DFT results

r²SCAN+rVV10 gives the band of the O-H stretch of hydrogen-bonded OH bonded to Hf and Si (one mode per cell) at the reacting site before the step O-HfCl3* + iPrOH → O-HfCl2(OiPr)* + HCl (earlier: HfCl4 binds at O-H and loses Cl as HCl) on α-cristobalite SiO2(101) with 4.9 single silanols per nm² (1.6 nm² cell) (remark: not checked against measurements) an IR band intensity per simulation cell (electric field along the surface normal) of 0.4 km/mol.